Computed values

According to r2SCAN, monoclinic Al3Ga3N5As [Cm] (under biaxial strain of -1% in the (001) plane) has a DOS within ~0.4 eV of EF of 0.041 states/eV per atom.
According to LDA, TaWMo2S8 [Pmm2] has a DOS within ~0.4 eV of EF of 0.230 states/eV per atom.
According to LDA, MoAsI [Pnma] (at 4 GPa) has a DOS within ~0.4 eV of EF of 0.547 states/eV per atom.
According to PBEsol, tetragonal AlRu2Mn [I4/mmm] (under biaxial strain of -2% in the (001) plane) has a DOS within ~0.4 eV of EF of 0.460 states/eV per atom, a maximum site-projected spin moment of 2.370 Bohr magnetons, an energy difference ΔE with respect to the unstrained lattice of 13.88 meV atom⁻¹ and a mean in-plane stress σ∥ (positive = tensile) of -8.626 GPa.
According to AM05+SOC, rhombohedral Bi (remark: doubtful) has a DOS within ~0.4 eV of EF of 0.206 states/eV per atom.
At the LAK level, CaMg4Sc [P-6m2] shows a DOS within ~0.4 eV of EF of 0.750 states/eV per atom.
At the PBEsol level, hexagonal Mn5Si3 [P63/mcm] (keeping the Nb5Si3 lattice) (remark: doubtful: the average over energy may be far from the value at the Fermi level itself, and can even change the other way) shows a DOS within ~0.4 eV of EF of 0.737 states/eV per atom.
At the PBEsol level, orthorhombic Co6GeSi5 [Pmm2] shows a DOS within ~0.4 eV of EF of 0.697 states/eV per atom, a spin polarization P close to the Fermi level of -5.19 % and a maximum site-projected spin moment of 0.413 Bohr magnetons.
According to r2SCAN, monoclinic Hg6SeTe5 [P2/m] has a DOS within ~0.4 eV of EF of 0.291 states/eV per atom.
At the PBE+D3(BJ) level, trigonal Cu2SbBr [P3m1] (under an applied pressure of 0.5 GPa) shows a DOS within ~0.4 eV of EF of 0.405 states/eV per atom.
At the PBEsol level, orthorhombic TaZrSi2 [Pmc21] shows a DOS within ~0.4 eV of EF of 0.442 states/eV per atom.
According to PBE, monoclinic ordered Ta0.5Nb0.5N [P2/m] has a DOS within ~0.4 eV of EF of 0.420 states/eV per atom.
According to PBE, monoclinic Zr3CN2 [C2/m] has a DOS within ~0.4 eV of EF of 0.294 states/eV per atom.
According to WC, LiPdGaCl6 [P-31c] has a DOS within ~0.4 eV of EF of 0.507 states/eV per atom.
At the PBE+U level, orthorhombic TiPO4 [Cmcm] (under biaxial strain of +1% in the (010) plane) (remark: doubtful) shows a DOS within ~0.4 eV of EF of 0.117 states/eV per atom.
According to PBEsol+U, rutile MoO2 [P42/mnm] has a DOS within ~0.4 eV of EF of 0.338 states/eV per atom.
At the TPSS level, tetragonal Cu2Ca3O4Cl2 [I4/mmm] (under biaxial strain of +1% in the (001) plane) (remark: doubtful) shows a DOS within ~0.4 eV of EF of 0.151 states/eV per atom.
According to revPBE, CuCr2S4 [Fd-3m] has a DOS within ~0.4 eV of EF of 0.404 states/eV per atom, a spin polarization P close to the Fermi level of 81.49 % and a maximum site-projected spin moment of 2.579 Bohr magnetons.
According to PBE, C14 Zn2Ti [P63/mmc] (remark: doubtful) has a DOS within ~0.4 eV of EF of 1.090 states/eV per atom.
According to r2SCAN, TiAl3C3 [P63/mmc] (remark: doubtful: the average over energy may be far from the value at the Fermi level itself, and can even change the other way) has a DOS within ~0.4 eV of EF of 0.214 states/eV per atom.
At the r2SCAN level, tetragonal Ti8N5 [P-4m2] shows a DOS within ~0.4 eV of EF of 0.548 states/eV per atom.
According to optB88-vdW, hexagonal Mo3TaS8 [P-6m2] (remark: doubtful) has a DOS within ~0.4 eV of EF of 0.175 states/eV per atom.
According to PBEsol, monoclinic ordered Hf0.5Zr0.5Si [P21/c] (under uniaxial strain of +1.5% in the [001] direction) has a DOS within ~0.4 eV of EF of 0.291 states/eV per atom, an energy difference ΔE with respect to the unstrained lattice of 2.617 meV atom⁻¹ and an applied uniaxial stress (σ > 0 for tension) of 3.277 GPa.
According to PBEsol, monoclinic TaTi2HfSi8 [Pm] (under an applied pressure of 4 GPa) has a DOS within ~0.4 eV of EF of 0.354 states/eV per atom.
According to PBEsol, trigonal Bi3Cu2Au [P-3m1] has a DOS within ~0.4 eV of EF of 0.432 states/eV per atom.
According to PBE, cubic Al4CuCdO8 [F-43m] (under biaxial strain of +2% in the (001) plane, other dimensions fixed) (remark: doubtful) has a DOS within ~0.4 eV of EF of 0.246 states/eV per atom and a spin polarization P close to the Fermi level of -75.73 %.
At the PBE level, orthorhombic Co2TaZr2Si3 [Cmc21] (under biaxial strain of -1.6% in the (001) plane) shows a DOS within ~0.4 eV of EF of 0.643 states/eV per atom.
At the PBEsol level, orthorhombic NbTi2HfSi8 [Amm2] (under biaxial strain of +4.5% in the (001) plane) shows a DOS within ~0.4 eV of EF of 0.375 states/eV per atom, an energy difference ΔE with respect to the unstrained lattice of 54.28 meV atom⁻¹ and a mean in-plane stress σ∥ (positive = tensile) of 12.27 GPa.
At the WC level, orthorhombic ordered Ta0.25Nb0.75O2 [Pmmm] (under biaxial strain of +1% in the (010) plane) shows a DOS within ~0.4 eV of EF of 0.486 states/eV per atom.
According to PBEsol, hexagonal Pb3V10Si3 [P-62m] has a DOS within ~0.4 eV of EF of 0.870 states/eV per atom.
According to PBE, monoclinic Ni3CoSi8 [C2/m] (under uniaxial strain of +0.5% in the [010] direction) has a DOS within ~0.4 eV of EF of 0.193 states/eV per atom.
According to MS2, monoclinic Nb2Ti5N7 [C2/m] (C2/m ordering, 33% unlike pairs) has a DOS within ~0.4 eV of EF of 0.410 states/eV per atom.